Calculated properties

When the reaction Al(N(CH3)2)2(MeCp)* → Al(N(CH3)2)2* + (MeCp)* on Al/Sc-terminated Al3Sc(111) is calculated with harmonic transition-state theory on r²SCAN+rVV10//rev-vdW-DF2 (remark: the same calculation in rev-vdW-DF2 missed its lab check on barriers), the log10 of the forward rate coefficient in s⁻¹ at 200 °C is 10.0, the log10 of the forward rate coefficient in s⁻¹ at 300 °C is 10.7, the log10 of the forward rate coefficient in s⁻¹ at 400 °C is 11.2, the 300 °C reverse rate constant per site at unit coverages, log10(k/s⁻¹) is 2.2 and the log10 of the reactive sticking coefficient at 300 °C is 0.0.

When the reaction Si(CH3)(N(C(CH3)(NCH3))(CH3))* → Me-amd* + SiCH3* on Ir(111) (Me-amd: N,N'-dimethylacetamidinate) is calculated with harmonic transition-state theory on r²SCAN+rVV10//rev-vdW-DF2 (remark: the same calculation in rev-vdW-DF2 missed its lab check on barriers), the log10 of the forward rate coefficient in s⁻¹ at 200 °C is 10.5, the log10 of the forward rate coefficient in s⁻¹ at 300 °C is 11.0, the log10 of the forward rate coefficient in s⁻¹ at 400 °C is 11.3 and the 300 °C reverse rate constant per site at unit coverages, log10(k/s⁻¹) is 6.2.

We ran harmonic transition-state theory on optB88-vdW//rev-vdW-DF2 on dissociation of adsorbed AlH2(N(CH3)2) into adsorbed AlH(N(CH3)2) and an adsorbed H atom on the Al/Ir-terminated (110) surface of IrAl (remark: the same calculation in rev-vdW-DF2 missed its lab check on barriers; a bond is so stretched that an adsorbate may be little more than its pieces) and found that its log10 of the forward rate coefficient in s⁻¹ at 200 °C is 12.2, its log10 of the forward rate coefficient in s⁻¹ at 300 °C is 12.5, its log10 of the forward rate coefficient in s⁻¹ at 400 °C is 12.6 and its 300 °C reverse rate constant per site at unit coverages, log10(k/s⁻¹) is 9.8.

When the elementary step CHCHCHCHCH* + * → CHCHCHCCH* + H* on Cu(111) is calculated with harmonic transition-state theory on optB88-vdW//rev-vdW-DF2 (remark: the same calculation in rev-vdW-DF2 missed its lab check on barriers; the barrier may be too low, as DFT didn't follow the whole path), the log10 of the forward rate coefficient in s⁻¹ at 200 °C is 1.1, the log10 of the forward rate coefficient in s⁻¹ at 300 °C is 3.3, the log10 of the forward rate coefficient in s⁻¹ at 400 °C is 4.9 and the 300 °C reverse rate constant per site at unit coverages, log10(k/s⁻¹) is 5.7.